Simulation summary

Within r2SCAN meta-GGA, Ni2Pd6Ag (I4/mmm, No. 139) is found to have a net moment of 0.40 μB per atom.